[r2SCAN] As-on-Si substitution at the tetragonal-MoSi2(110)/Ru(0001) coincidence interface, substituting on the most compressed Si site, one solute atom per 1.24 nm², matched at 7:19 surface cells, rotated by 4.2°, Ru strained by 1.6% and 1.3% (remark: not checked against measurements; an idealized interface, with no sites tried inside the Ru): impurity segregation energy with respect to a substitutional lattice site in bulk MoSi2 (negative if bound) = 0.04 eV
[r2SCAN with semicore states] amorphous 2:3:1 indium-gallium-zinc oxide, O atom (bonded to 2 In and 1 Ga at 1.95 to 2.04 Å), defect-free, quenched sample 4 (remark: such values missed their lab check; a learned potential made the glass): ¹⁷O quadrupolar coupling constant C_Q = 2.66 MHz